{"compound": "BaAgSF", "space_group": "P4/nmm", "method": "LDA+U", "harmonic mean of the directional hole effective masses [m₀]": 0.721}